formula	space group	method	result
BaAgScSe$_{2}$S	Cmcm	r2SCAN	electron Fröhlich coupling constant 2.80; polaron binding energy for electrons 62 meV; electron polaron effective mass 1.4 m_0; α$_{h}$ 2.36; hole polaron binding energy 52 meV; hole-polaron mass m$_{pol}$ 0.88 m_0
MoO(PO$_{4}$)	P4/n	r2SCAN+U+rVV10	average on-site IFC (Mo) 704 N/m; average on-site IFC (P) 974 N/m; average on-site IFC (O) 354 N/m
RuOF	P4$_{2}$/m	HSE06	ε$_{inf}$ 6.37; index of refraction (n) 2.52; optical birefringence 0.583; below-gap reflectance 0.187; electronic polarizability α$_{e}$ 5.30 Å³ per formula unit
AgMgGaTe$_{3}$	Cm	HSE06 + SOC	intrinsic conductivity per unit relaxation time (σ/τ) along the best-conducting principal axis at T = 600 K 0.00076 ×10¹⁸ per Ω m s; intrinsic conductivity per unit relaxation time (σ/τ) along the best-conducting principal axis at T = 900 K 0.039 ×10¹⁸ per Ω m s; second-largest principal value of intrinsic σ/τ at 600 K 0.00024 ×10¹⁸ per Ω m s; second-largest principal value of intrinsic σ/τ at 900 K 0.010 ×10¹⁸ per Ω m s; undoped electrical conductivity over relaxation time along the third principal axis at 600 K 0.00014 ×10¹⁸ per Ω m s; undoped electrical conductivity over relaxation time along the third principal axis at 900 K 0.0058 ×10¹⁸ per Ω m s